Computed values

Formula  System  Functional  Remark  Thermodynamic charge transition level ε(+1/0) referenced to the GaN valence band maximum [eV]
interstitial H at the interfaces of Si3N4 on both polar surfaces of GaN  3.7 Å into the GaN from interface 1, the Ga face, (0001), of GaN against Si3N4, bonded to 1 N at charge +1, bonded to 2 Ga at charge -1  HISS  one site in one model; a metastable level in HSE06; the H stays a proton, with its electrons on the stack's own atoms; the same calculation in HSE06 missed its lab check  3.75